Calculations on UAcYO<sub>6</sub> (P-31c) with DFT (r2SCAN) yield a nearest neighbours (U–O) of 2.09 Å, a nearest neighbours (Y–O) of 2.26 Å and a nearest neighbours (Ac–O) of 2.56 Å.

With r²SCAN+rVV10, we obtain for SnCdBrCl<sub>3</sub> (Cmcm) a nearest neighbours (Cd–Cl) of 2.61 Å, a nearest neighbours (Cd–Br) of 2.66 Å and a nearest neighbours (Sn–Cl) of 2.82 Å.